DFT results

DFT-LDA gives Sn substituting for Sb (site 1 of 3) in a sheet of BiSb3Se6 (1 in 6) (remark: doubtful: it includes the strain energy of another functional's geometry) a substitutional energy of -0.09 eV.

r2SCAN meta-GGA predicts that Fe substituting for Al (site 4 of 4) in Al4P3Sb (space group R3m) (1 in 16) has a substitutional energy of 1.98 eV.